When Mg_Si-V_O in alpha-quartz SiO2 (P3_221, No. 154) (N↑ − N↓ equivalent to 0 μB at q = +2 and 1 μB at q = +1, higher-lying local minimum at q = +1) is calculated with HSE06 (remark: it has rearranged away from the named sites; a lower electronic state was found; an unsure charge correction; such values missed their lab check), the relaxation energy (charge +2, from the geometry of charge +1) is 3.22 eV and the relaxation energy (charge +1, from the geometry of charge +2) is 4.66 eV.
When one impact of a neutral 35 eV Ar atom on (100)-oriented silicon with 13.5 × 10¹⁴ fluorine atoms/cm² added to its bare p(2×2) asymmetric-dimer surface (normal impact, in-plane distance from the aim point 0.72 Å for F (height 1.0 Å) and 1.81 Å for Si (depth 0.2 Å), sample at 0 K, depths referenced to the topmost host atom, negative outward) is calculated with r2SCAN molecular dynamics (remark: one trajectory, not a mean), the depth of the projectile (at 1 fs) is -4.15 Å, the depth of the projectile (at 6 fs) is -3.50 Å, the depth of the projectile (at 11 fs) is -2.85 Å, the depth of the projectile (at 16.4 fs) is -2.21 Å, the depth of the projectile (at 18.8 fs) is -1.96 Å and the depth of the projectile (at 23.3 fs) is -1.61 Å.
We ran r2SCAN+rVV10//rev-vdW-DF2 on the reaction WOF4(g) + CH3OH(g) → W(s) + CO2(g) + 4 HF(g) (remark: this method missed its lab check, putting depositions too far uphill) and found that its electronic reaction energy is 3.13 eV, its reaction free energy with each gas at 1 bar (200 °C) is 1.17 eV, its reaction free energy with each gas at 1 bar (300 °C) is 0.78 eV and its reaction free energy with each gas at 1 bar (400 °C) is 0.40 eV.
We ran r2SCAN+rVV10 on Zn/Hf co-substituted wurtzite AlN with cation-site fractions of 16.7% Zn and 16.7% Hf ((0001) thin film, -2% epitaxial strain, one Al32Zn8Hf8N48 SQS supercell, lowest unconstrained path found for ferroelectric switching of 48 f.u.) (remark: not checked against measurements) and found that its switching barrier is 73.2 meV per formula unit.
When Hf_La-N_O in hexagonal La2O3 (charge +3, at a 4-fold site of O, C1 symmetry, local vibrational mode: the only one found about its light atoms, mainly a stretch of O-N) is calculated with RPBE at r2SCAN's lattice (remark: its lab check passed, but had no case like this), the harmonic wavenumber is 1031 cm-1.
We ran ωB97M-V//ωB97X-D3(BJ) on the gas-phase protolysis Pt(MeCp)(CH3)Cl2 + HCl → Pt(MeCp)Cl3 + CH4 (remark: this method missed its lab check on activation energies) and found that its transition-state enthalpy at 298 K (relative to the separated reactants, singlet path, step 2 of 2) is 158.2 kJ/mol.
When a Zn atom (neighbours O at 1.97, 2.00 and 2.01 Å; H at 1.67 Å; nearest metal Zn at 3.29 Å; 1.67 Å from the defect) at an O vacancy holding two H (charge 0; as two H on metals; the missing O was bonded to 3 In and 1 Zn; nearest metals In at 2.1 Å, In at 2.1 Å, Zn at 2.3 Å, In at 2.5 Å and Zn at 2.9 Å) in amorphous 3:1:1 indium-gallium-zinc oxide is calculated with r²SCAN (remark: not checked against measurements; a learned potential made the glass; with the core hole its sign may differ), the initial-state Zn 1s binding-energy shift (relative to its element's mean in the defect-free film) is 0.25 eV and the initial-state Zn 1s binding-energy shift (relative to the same atom without the defect) is 0.27 eV.
When an ordered monolayer of the carboxylic acid C13H26O2 (R-COOH → RCOO* + ½ H2, R = dodecyl) on bare Nb(110) substrate (5.21 molecules/nm², 2 per cell) is calculated with r2SCAN+rVV10 on rev-vdW-DF2 geometries (remark: not checked against measurements), the work function of the uncoated surface is 4.68 eV.
We ran r²SCAN on Ag (Fm-3m, No. 225) ([111] tensile deformation with full transverse and shear relaxation) (remark: past the first instability in r2SCAN) and found that its strain energy (at 10% tensile strain) is 53.0 meV/atom, its strain energy (at 12.5% tensile strain) is 78.4 meV/atom, its strain energy (at 15% tensile strain) is 106.4 meV/atom, its strain energy (at 17.5% tensile strain) is 136.3 meV/atom, its strain energy (at 20% tensile strain) is 167.2 meV/atom and its strain energy (at 21.3% tensile strain) is 183.6 meV/atom.
We ran HSE06 on r2SCAN geometries on indium on the boron sublattice at the B-core 90° Shockley partial dislocation in BAs (F-43m, No. 216) (Burgers vector 1/6⟨112⟩, line along ⟨110⟩, glide plane (111), core structure: glide set, with the double-period reconstruction, one defect per 13.5 Å of line) (remark: not checked against measurements) and found that its most stable charge state (at the core, Fermi level at mid-gap) is 0.00 e, its most stable charge state (in the bulk, Fermi level at mid-gap) is 0.00 e and its transition level above the bulk valence band (+1/0, at the core) is 0.21 eV.
When MoOCl4* → MoCl4* + O* on Mo(321) precovered with 16.2 B/nm² (slab area 1.11 × 10⁻¹⁴ cm² per cell) is calculated with harmonic transition-state theory on optB88-vdW//rev-vdW-DF2 (remark: the same calculation in rev-vdW-DF2 missed its lab check on clean surfaces' barriers; the search may have missed a lower arrangement of the layer; the barrier may be far too high, as the top wasn't joined to the reactant; no saddle, as the path falls straight to the products; may be too fast, as any rise to the separated fragments isn't counted), the log10 of the reaction probability per collision from the gas (300 °C) is 0.0.
We ran ωB97M-V//ωB97X-D3(BJ) on the gas-phase dissociative ionization e⁻ + Pt(MeCp)HMe2 → Pt(MeCp)Me2⁺ + H + 2 e⁻ (remark: not checked against measurements) and found that its thermochemical threshold energy at 0 K is 9.59 eV.
We ran HSE06-D3(BJ)//r2SCAN+rVV10 on the reaction O-H* + ZrCp(NMe2)3 → O-Zr(C5H5)(NMe2)2* + HNMe2 (first ligand exchange) on hydroxylated monoclinic-phase ZrO2(-111) slab with 2.3 on-top OH, 2.3 bridging OH and 2.3 H2O per nm² (slab model with a 1.33 nm² lateral cell) (remark: not checked against measurements) and found that its adsorption energy before reaction (negative if bound) is -1.25 eV, its reaction energy (from the separated reactants to the separated products) is -1.83 eV, its reaction energy (from the separated reactants to the separated products, at the best site found) is -1.89 eV and its reaction energy (from the separated reactants to the adsorbed products, before desorption) is -1.46 eV.
When the band of the wag of CH2 bonded to two C (one mode per cell) at the reacting site after the step O-H* + Si(nPr)Cl3 → O-Si(nPr)Cl2* + HCl on hydroxylated α-Al2O3(0001), with 15.3 bridging OH per nm² (1.4 nm² cell) is calculated with GGA-PBEsol (remark: not checked against measurements; the product may have lower forms), the infrared intensity (per cell, field normal to the surface) is 0.2 km/mol.
We ran LAK ΔSCF on r2SCAN geometries on an Al atom (bonded to 1 O at 1.86 Å and 6 Ti at 2.73 to 3.18 Å; 2.8 Å from the defect's centre; in the electrode's outer plane) at Si on Ti's site (in the electrode's outer plane) in a stack of monoclinic-phase HfO2(001) capacitor with Ti3AlC(001) electrodes (remark: atoms' shifts narrowly missed their lab check; one small model of the interface; atoms move off their sites; the stack's own moments are left out; the frozen core made Al's shifts 12% off in test molecules) and found that its core-level Al 2p binding-energy shift (relative to the mean line inside the electrode without the defect) is 0.95 eV.
We ran B3LYP-D4/C-PCM with no outer waters on [Ga(C6H15NO3)(H2O)5]³⁺ in aqueous solution (octahedral, singlet, ligand bound by 1 alcohol O, protonated at alcohol O ×2 and amine N; ligand, in any protonation state: triethanolamine) and found that its bond length from Ga to the ligand's alcohol O is 1.850 Å, its shortest bond length from Ga to water is 2.002 Å and its longest bond length from Ga to water is 2.059 Å.
When a pair of neutral Ta and Pb atoms in vacuum (lowest state identified, spin-unrestricted SCF) is calculated with scalar-relativistic r2SCAN, the expectation value of S² (1.6 Å apart) is 3.81, the expectation value of S² (1.8 Å apart) is 1.19, the expectation value of S² (2 Å apart) is 1.33, the expectation value of S² (2.2 Å apart) is 1.32 and the expectation value of S² (2.4 Å apart) is 3.84.
We ran r²SCAN on an O atom (bonded to 4 In at 2.14 to 2.23 Å) in amorphous In-Ga-Zn oxide (In:Ga:Zn = 3:2:1) (defect-free, quenched sample 3) (remark: such values missed their lab check; a learned potential made the glass) and found that its quadrupole coupling C_Q of ¹⁷O is -1.58 MHz and its field-gradient asymmetry η is 0.28.
We ran transition-state theory with Eckart tunneling on PW6B95-D3(BJ)//ωB97X-D3(BJ) on the gas-phase oxidative addition of H2S to the acetylacetonate complex Rh(C2H4)(acac), yielding RhH(C2H4)(acac)(SH) (acac: acetylacetonate) (remark: the same calculation in ωB97M-V missed its lab check on rates; in ωB97M-V at 300 °C it's limited by collisions, so only an upper bound; overstated, as the saddle lies below the reactants; may be far slower at low pressure) and found that its log10 of the rate constant in cm³ molecule⁻¹ s⁻¹ (100 °C, high-pressure limit) is -9.4, its log10 of the rate constant in cm³ molecule⁻¹ s⁻¹ (200 °C, high-pressure limit) is -9.3, its log10 of the rate constant in cm³ molecule⁻¹ s⁻¹ (300 °C, high-pressure limit) is -9.3 and its log10 of the rate constant in cm³ molecule⁻¹ s⁻¹ (400 °C, high-pressure limit) is -9.3.
When Co_C in cubic diamond (C) (net charge: -2, number of unpaired electrons: 3) is calculated with GGA-PBEsol (remark: its small supercell probably lowers the symmetry; from a small supercell, whose images affect the defect strongly), the on-site force constant of Co (softest direction) is 37.7 eV/Å², the on-site force constant of Co (intermediate direction) is 37.7 eV/Å² and the on-site force constant of Co (stiffest direction) is 38.2 eV/Å².
We ran r2SCAN-D4/SMD//B3LYP-D4 with no outer waters and a literature proton hydration energy on the aqueous deprotonation reaction [Ru(CH3N5)2(OH)2(H2O)2]⁺ → [Ru(CH2N5)(CH3N5)(OH)2(H2O)2] + H⁺ (ligand, in any protonation state: 5-aminotetrazolate) (remark: the same calculation in ωB97M-V/SMD missed its lab check; the method's mean absolute error on like measurements is 4.0 log units) and found that its pKa at 25 °C is 5.1.
We ran r²SCAN on a Zn atom (bonded to 4 O; 3.11 Å from the defect) at two interstitial H from a split H2 (charge 0; as one H on metal and a hydroxyl; the metals nearest to either H are Zn at 1.7 Å, Zn at 1.7 Å, Zn at 2.3 Å, Zn at 2.4 Å and Zn at 2.6 Å) in a-InZnO (In:Zn = 1:5) (remark: such values missed their lab check; a learned potential made the glass) and found that its quadrupole coupling C_Q of ⁶⁷Zn is 21.2 MHz and its field-gradient asymmetry η is 0.56.
When V_O + S near the interface of a-HfO2 on a-SiO2 (a-HfO2 side of interface 1, d = 0.3 Å) is calculated with TASK (remark: one site in one model; a metastable level in HSE06; includes a wider rearrangement of the stack; the same calculation in HSE06 missed its lab check), the transition level above valence band of amorphous HfO2 (+2/+1) is 1.66 eV.
We ran B3LYP-D4/C-PCM on the reaction intermediate for Ge–Si bond cleavage by F⁻ in GeH2(SiH3)-SiH3 (SiGe cluster model) in aqueous solution (2 further explicit waters, etchant at 1 mol/L, direct path with no adduct; at this point: with the bond broken and a new group on the center) and found that its Ge-Si distance (bond to the leaving group) is 4.266 Å.
When an O atom (bonded to 1 In and 3 Ga; to 3 Ga without the defect; 3.89 Å from the defect) at an O vacancy holding one H (charge -1; as H on metal; the missing O was bonded to 1 In and 3 Ga; nearest metals Ga at 1.7 Å, Ga at 1.9 Å, Ga at 2.2 Å, In at 2.5 Å and Ga at 3.4 Å) in a-InGaO (In:Ga = 1:2) is calculated with LAK on r2SCAN geometries (remark: such values missed their lab check; a learned potential made the glass; it may ionize in a larger cell; metals trap two of the electrons, and in HSE06 such forms are almost never as stable as charge +1), the quadrupole coupling C_Q of ¹⁷O is 3.03 MHz.
We ran r²SCAN on an O atom (bonded to 3 Ga at 1.86 to 1.92 Å) (the lower in coupling of 2 such) in amorphous Ga2O3 (pristine, quenched model 7) (remark: such values missed their lab check; a learned potential made the glass) and found that its quadrupole coupling C_Q of ¹⁷O is 6.46 MHz and its field-gradient asymmetry η is 0.24.
When the reaction Me* + H* → CH4 (ligand's removal by adsorbed hydrogen; following CH4 → Me* + H*) on bare Co(0001) (0.84 nm² cell) is calculated with transition-state theory on rev-vdW-DF2//r2SCAN+rVV10 (remark: not checked against measurements; a higher saddle may lie on the way), the log10 of the rate constant of crossing the barrier in s⁻¹ (100 °C) is -0.7, the log10 of the rate constant of crossing the barrier in s⁻¹ (200 °C) is 2.4, the log10 of the rate constant of crossing the barrier in s⁻¹ (300 °C) is 4.5 and the log10 of the rate constant of crossing the barrier in s⁻¹ (400 °C) is 5.9.
When a Zn atom (bonded to 4 O and 1 H; to 4 O without the defect; 1.98 Å from the defect) at an O vacancy with one H 2.4 Å away (charge -1; as H on metal; the missing O was bonded to 2 In, 1 Ga and 1 Zn; the metals nearest to the vacant site are In at 1.5 Å, In at 1.8 Å, Zn at 2.6 Å, Ga at 2.9 Å and Zn at 3.7 Å) in amorphous 5:1:3 indium-gallium-zinc oxide is calculated with LAK on r2SCAN geometries (remark: such values missed their lab check; a learned potential made the glass; it may ionize in a larger cell; metals trap two of the electrons, and in HSE06 such forms are almost never as stable as charge +1; the sign means little, as η is near 1), the quadrupole coupling C_Q of ⁶⁷Zn is 10.7 MHz.
We ran r2SCAN+rVV10 on the removal of one surface atom as SiF(g) on (000-1) face of 4H-SiC with one H on each top C atom, after adsorbing 1.0 HF units per nm² (periodic surface cell, 0.98 nm² in area) (remark: not checked against measurements; a rebuilt layer, which a real surface needn't reach; an upper bound; on the hexagonally stacked one of this polytype's two terraces) and found that its removal energy (at the easiest site found, with any ligands taken from the surface) is 9.10 eV.
When the aqueous-phase ligand exchange between [TeO(OH)2(H2O)2] and H4SiO4 yielding [Te(H3SiO4)(OH)3(H2O)] + H2O (ligand, in any protonation state: silicate) is calculated with ωB97M-V/SMD//B3LYP-D4 with 12 explicit outer waters (remark: not checked against measurements, and ωB97M-V/SMD's mean absolute error on binding constants is 2.5 log units), the log10 of the equilibrium constant at 25 °C is -0.9 and the standard Gibbs energy of reaction at 25 °C is 4.9 kJ/mol.
We ran r2SCAN molecular dynamics on the recoil ejection of HfCl from the surface of amorphous HfO2 with 6.7 OH per nm², then with OH replaced by Cl at 6.7 per nm² (15.26 eV kick of the HfCl group as a whole away from the surface along its normal, attached through 2 Hf-O and 3 Hf-Cl bonds, Hf 2.37 Å below the topmost atom, 1.19 nm² cell at 0 K, one trajectory, fragment = kicked atoms with any co-departing ligands, minus dropped ones) (remark: a learned potential made the glass) and found that its force pulling the departing fragment back (at 158.71 fs) is 1.47 eV/Å, its force pulling the departing fragment back (at 197.01 fs) is 3.14 eV/Å and its force pulling the departing fragment back (at 240.72 fs) is 0.31 eV/Å.
When an O atom (neighbours Ga at 1.90 Å (which has 4 O), Ga at 1.91 Å (4 O), Zn at 1.95 Å (4 O), Zn at 2.27 Å (4 O); 1.59 Å from the defect) at an O vacancy (charge +2; the missing O was bonded to 1 In, 1 Ga and 2 Zn; nearest metals Zn at 2.1 Å, Zn at 2.3 Å, Ga at 2.3 Å, In at 2.6 Å and Ga at 2.9 Å) in amorphous In-Ga-Zn oxide (In:Ga:Zn = 1:1:4) is calculated with r²SCAN (remark: not checked against measurements; a learned potential made the glass; without the cell's charged background, about 0.2 eV higher per unit of positive charge; with the core hole its sign may differ), the initial-state O 1s binding-energy shift (relative to its element's mean in the defect-free film) is 1.16 eV and the initial-state O 1s binding-energy shift (relative to the same atom without the defect) is 1.23 eV.